## otherwise hydrogen-terminated Si(110) surface, band of the bend of SiH bonded to three Si (6 modes per cell) at the reacting site before the step SiHCl3(g) → SiHCl2* + Cl* (at two bonded surface atoms (bare Si and bare Si)), in-plane cell area of 1.3 nm²
r2SCAN+rVV10 results
harmonic wavenumber (intensity-weighted mean): 624 cm-1
harmonic wavenumber with D in place of H: 465 cm-1

## amorphous SiO2 surface with an OH density of 4.1 nm⁻², reaction [C5H15N2Si]* + Ru(tmm)(CO)3 → [C5H15N2Si]Ru(tmm)(CO)2* + CO (Ru(tmm)(CO)3 = tricarbonyl(trimethylenemethane)ruthenium) at a full inhibitor layer of tris(dimethylamino)(methyl)silane (bound by SiMe(NMe2)3 + H* → SiC5H15N2* + C2H7N; 1.4 per nm²), A = 1.45 nm² per cell
rev-vdW-DF2//r2SCAN+rVV10 results
remark: not checked against measurements; one patch of a glass that a learned potential made; the slab has a lower form
reaction energy (from the separated reactants to the adsorbed products): 0.70 eV
reaction energy (from the separated reactants to the separated products): 0.91 eV

## InGaZnO4 (amorphous), In atom (with a share of the trapped electrons; neighbours O at 2.13, 2.16 and 2.18 Å; nearest metal In at 2.80 Å; 3.43 Å from the defect) at interstitial H (charge -1; as a hydroxyl; nearest metals Zn at 2.2 Å, Ga at 2.4 Å, Ga at 2.6 Å, In at 2.7 Å and Ga at 3.1 Å)
LAK ΔSCF on r2SCAN geometries results
remark: not checked against measurements; a learned potential made the glass; the structure isn't a minimum in HSE06; metals trap two of the electrons, and in HSE06 such forms are almost never as stable as charge +1; includes a lasting rearrangement of the glass; without the cell's charged background, about 0.2 eV higher per unit of positive charge
core-level In 3d binding-energy shift (relative to its element's mean in the defect-free film): 0.06 eV

## monoclinic HfO2 with a (210) twin boundary
HSE06 results
remark: from thin grains and few k-points, so it can be tenths of an eV off; the two grains' band edges are offset, which narrows the gap; a lower structure may exist
theoretical band gap: 5.32 eV
highest occupied level relative to the bulk valence band maximum: 0.00 eV
lowest empty level relative to the bulk conduction band minimum: -0.07 eV

## Mo(110) (clean surface), reaction GaCl3 → GaCl2* + Cl* at a full inhibitor layer of butanethiol (bound by BuSH → C4H9S* + ½ H2; 5.9 per nm²), less one molecule per cell,, A = 1.54 nm², P = 10 Pa
transition-state theory on rev-vdW-DF2//r2SCAN+rVV10 results
remark: not checked against measurements; from a constrained structure, not a true saddle; other bonds change too; the inhibitors move aside, over an unknown barrier; the top may be a constrained point on the way into the layer; with estimated vibrations
log10 of the reverse rate constant in s⁻¹ (250 °C): -9.1